Simulation summary

crystal, symmetry, system, functional, remark, result
Rb₆Ba₃P₄S₁₆, "P4̄2m, tetragonal", site: Ba1, "an estimate of Eu²⁺'s light (r2SCAN+U ΔSCF and a learned potential's force constants, scaled to measurement)", -, estimated Eu²⁺ 5d–4f emission energy 2.59 eV
Σ = 5 (310) CSL boundary in Ni with B and Hf segregants, -, -, GGA-PBE, -, grain boundary energy -1.18 J/m²; energy change on solute segregation -1.50 eV per solute; Rice–Wang embrittling potency -0.648 eV per solute; energy of segregation of the least tightly bound solute -1.18 eV
Gd₂RuPd, "Amm2, orthorhombic", -, r²SCAN, -, ρ_calc 10.00 g/cm3; signed distance to the hull of all other phases (positive above) 93 meV per atom; E_coh 5.10 eV atom⁻¹; electronic density of states at the Fermi level N(E_F) 0.39 per eV per atom
LiCe₂Os(100) surface, "Fm3̄m, cubic", -, r2SCAN+rVV10, -, work function Φ 2.6 eV
BiCdO₂Br, "Cmcm, orthorhombic", -, r2SCAN+rVV10, -, volume 19 Å3/atom
RbAu5, P6/mmm, (20-21) surface, r²SCAN, -, E_surf 0.7 J/m²
ZnSe/Ga₃InAs₄ heterostructure with a cation-first interface and +0% strain in Ga₃InAs₄, -, -, VASP (PBE), positive if it keeps its carrier in the second material, valence band offset 0.914 eV; conduction band discontinuity 0.125 eV
Sn₂Nb₃S₆, "P6̄2m, hexagonal", -, r²SCAN, -, formation energy -1.1 eV atom⁻¹